- non-crystalline InGaZnO₄ formed by cooling at 270 kelvin per picosecond, O atom (of a hydroxyl; neighbours Zn at 2.06 Å (which has 4 O), In at 2.11 Å (5 O), Zn at 2.26 Å (5 O); H at 0.978 Å; 0.98 Å from the defect) at interstitial H (charge +1; as a hydroxyl; nearest metals Zn at 2.2 Å, Ga at 2.4 Å, Zn at 2.6 Å, Zn at 2.7 Å and In at 2.7 Å): r2SCAN ΔSCF (remark: a learned potential made the glass; without the cell's charged background, about 0.2 eV higher per unit of positive charge) O 1s core-level shift (CLS) from the mean O binding energy in the pristine film 1.24 eV